Q: What does MS1 give for orthorhombic CuC₂N₃ (copper(I) dicyanamide) [Cmcm] (remark: doubtful: it includes the strain energy of another functional's geometry)?
A: The ΔEf is 0.4 eV per atom.

Task: estimate the PET-OMAD-S+D3(BJ) (machine-learned potential) result for trigonal HfZr₂S₂Se₄ [P3m1] (-0.75% (0001) biaxial strain).
Answer: average volume per atom 22 Å3/atom

Task: estimate the PET-OMat-S (machine-learned potential) result for tetragonal Cs₂MgSiTe₄ [I4̄2m].
Answer: average volume per atom 40 Å3/atom

Task: estimate the PBEsol result for tetragonal LaAu₂Zn₂B [P4/mmm].
Answer: ΔEf -0.2 eV per atom

Q: What does HSE06 give for K2AgNbO4 [I-4]?
A: The calculated energy gap is 3.9 eV.

Q: What does r2SCAN give for Ni3Sb [I4/mmm]?
A: The near-Fermi-level density of states (DOS, window half-width ≈ 0.2 eV) is 0.727 states/eV per atom, the average electron speed at the Fermi level is 4.069 10⁵ m/s, the free-carrier plasma energy averaged over all directions is 5.372 eV, the ħω_p,ab is 5.023 eV, the intraband plasma energy for polarisation parallel to the c axis is 6.008 eV and the product of resistivity and electron mean free path, averaged over directions is 7.897 10⁻¹⁶ Ω m².

Q: What does WC give for CsAg2Br3 [Immm] (on the lattice of CsAg2Cl3) (remark: without LO-TO splitting)?
A: The highest-frequency Γ mode without LO–TO splitting is 198 cm-1.

Task: estimate the SOGGA result for TiNbPd4 [Cmmm].
Answer: average volume per atom 15 Å3/atom

Q: What does LDA give for rhombohedral K₃Cu₃As₂ [R3̄m]?
A: The ΔEf is -0.3 eV per atom.

Q: What does LDA give for trigonal Be₃Cd₃SeTe₅ [P3m1]?
A: The mh* (harmonic average over directions) is 0.292 m₀.

Task: estimate the r2SCAN result for monoclinic Ba₄AsSe₂Br [P2/m].
Answer: mh* (harmonic average over directions) 0.536 m₀

Q: What does r2SCAN give for rhombohedral ordered In₀.₆Al₀.₄As₀.₂Sb₀.₈ [R3m] (P = 3 GPa) (remark: doubtful: the gap is so narrow that the bands may be crossed or inverted)?
A: The calculated lowest direct bandgap is 0.121 eV.

Q: What does r2SCAN give for HfTiPd2W2 [Imm2] (+1.5% uniaxial strain along [010])?
A: The average volume per atom is 17 Å3/atom.

Task: estimate the MS0 result for Pt3Ni2In [P4/mmm].
Answer: near-Fermi-level density of states (DOS, window half-width ≈ 0.2 eV) 0.595 states/eV per atom, spin polarisation of the electronic states near the Fermi level -54.54 % and maximum site-projected spin moment 1.077 Bohr magnetons

Task: estimate the GFN1-xTB (tight binding) result for cubic ordered CoSn₀.₂₅Si₁.₇₅ [P4̄3m].
Answer: Hill-averaged shear modulus GH 47.22 GPa, polycrystalline Young's modulus (Hill) 130.2 GPa, Γ-point frequency of the computational cell's topmost phonon branch 413.9 cm-1, VRH Poisson's ratio 0.378, isotropic aggregate VP 6.642 km/s and S-wave velocity of the polycrystalline material 2.937 km/s

Task: estimate the HSE06 result for LiCu3SSe [P3m1].
Answer: ΔEf -0.4 eV per atom

Task: estimate the PBEsol+D3(BJ) result for pyrochlore lutetium stannate.
Answer: calculated lowest direct bandgap 2.773 eV

Task: estimate the r2SCAN result for Ag2Al2TeS3 [C2].
Answer: density 4.390 g/cm^3, average nearest-neighbor distance 2.382 angstrom, lattice parameter a 12.04 angstrom, b 5.794 angstrom, unit-cell parameter c 6.031 angstrom and conventional unit-cell parameter β 117.4 deg

Q: What does HSE06 give for HfRhPdSn [F-43m] (on the lattice of HfRhNiSn)?
A: The calculated energy gap is 0.0 eV.

Q: What does r2SCAN give for rhombohedral CdSnTe₂ [R3̄m]?
A: The near-Fermi-level density of states (DOS, window half-width ≈ 0.2 eV) is 0.138 states/eV per atom.

Task: estimate the TM result for cubic ZrPtGe [F4̄3m].
Answer: average electron effective mass 1.05 m₀

Q: What does PBEsol give for tetragonal Ti₃Zn₂Al [P4/mmm]?
A: The bulk modulus B is 121 GPa.

Task: estimate the rVV10 result for monoclinic Zr₂PSe₂ [C2/m].
Answer: near-Fermi-level density of states (DOS, window half-width ≈ 0.4 eV) 0.340 states/eV per atom and Γ-point frequency of the computational cell's topmost phonon branch 353.4 cm-1

Q: What does MGGAC give for tetragonal Hf₂Ti₂O [P4/mmm]?
A: The near-Fermi-level density of states (DOS, window half-width ≈ 0.2 eV) is 0.644 states/eV per atom.

Task: estimate the r2SCAN result for orthorhombic Ti₂Si [Immm].
Answer: near-Fermi-level density of states (DOS, window half-width ≈ 0.2 eV) 0.639 states/eV per atom, average electron speed at the Fermi level 2.931 10⁵ m/s, free-carrier plasma energy averaged over all directions 3.432 eV and product of resistivity and electron mean free path, averaged over directions 16.30 10⁻¹⁶ Ω m²

Task: estimate the PET-OMAD-S+D3(BJ) (machine-learned potential) result for tetragonal Al₄NAs₂Sb [I4̄2m] (P = 0.5 GPa).
Answer: average volume per atom 19 Å3/atom

Q: What does r2SCAN give for trigonal CsK₂F₃ [P3̄m1] (remark: doubtful)?
A: The mh* (harmonic average over directions) is 4.061 m₀.

Task: estimate the PBEsol result for tetragonal ordered ZnSe₀.₂₅S₀.₅Te₀.₂₅ [I4̄] (-1% (100) biaxial strain).
Answer: static dielectric constant ε0 10

Q: What does HSE06 give for Hf3Zr2TiAu3Cu3 [Cmm2]?
A: The near-Fermi-level density of states (DOS, window half-width ≈ 0.4 eV) is 0.427 states/eV per atom and the ΔH_mix relative to HfTiAuCu (P4mm) and HfZrAuCu (P4mm) is 8.860 meV/atom.

Q: What does SG4 give for Nb7MoC4 [P3m1]?
A: The near-Fermi-level density of states (DOS, window half-width ≈ 0.4 eV) is 0.477 states/eV per atom and the ΔH_mix relative to Mo₂C (P3̄m1) and Nb₂C (P3̄m1) is -10.34 meV/atom.

Task: estimate the rVV10 result for rhombohedral Hf₂TiSe₆ [R3̄] (-1.5% (0001) biaxial strain).
Answer: average volume per atom 24 Å3/atom

Q: What does DD-r2SCANH give for tetragonal TiGeO₄ [I4̄m2]?
A: The calculated energy gap is 4.5 eV.